First-principles data

HISS run on O dangling bond (backed by three Hf) with F in place of the O near the interface of amorphous HfO2 on monolayer WS2, depth in a-HfO2 = 1.9 Å, relative to interface 1 (remark: one site in one model; shallow levels aren't counted) finished: stable net charge for a Fermi energy anywhere between the band edges of the WS2 monolayer = 0.00 e